DFT results

crystal	symmetry	functional	figure of merit zT at 900 K and optimal hole doping, with κl scaled from its 300 K value
LaGeSe3	No. 14	derived from AMSET without the carriers' screening of phonons (r2SCAN's bands fitted to HSE06's, with spin-orbit coupling), and from the phonons' Boltzmann equation (r2SCAN+rVV10)	0.423